{"compound": "nickel(II) oxide (NiO)", "space_group": "R-3m", "system": "Ga substitutional on Ni, sublattice concentration 1/14", "method": "PBE", "lattice constant a [Å]": 2.980, "lattice constant c [Å]": 7.262, "mean distance from the doped site to its 6 nearest neighbours [Å]": 2.034, "change in volume per atom [%]": 1.243}